## orthorhombic MgGe₂O₅ [Cmcm, no. 63]
HSE06 hybrid DFT results
atomic volume: 11 Å³ per atom

## orthorhombic Pr₂Cd₅ [Ibam, no. 72]
r2SCAN meta-GGA results
atomic volume: 26 Å³ per atom

## tetragonal Ho₂ZnSb₄ [P4̄m2, no. 115]
r2SCAN+rVV10 results
atomic volume: 26 Å³ per atom

## Sr3Nb2O8 [R-3m]
r2SCAN+rVV10 results
atomic volume: 15 Å³ per atom

## cubic SrCaAl₄ [F4̄3m, no. 216]
r2SCAN meta-GGA results
atomic volume: 22 Å³ per atom

## Cu2SnTeS2 [Imm2]
r2SCAN meta-GGA results
atomic volume: 23 Å³ per atom

## tetragonal Ti₄NbN₄ [I4/m, no. 87]
r2SCAN meta-GGA results
atomic volume: 11 Å³ per atom

## tetragonal La₃BiO₂ [I4/mmm, no. 139]
r2SCAN meta-GGA results
atomic volume: 24 Å³ per atom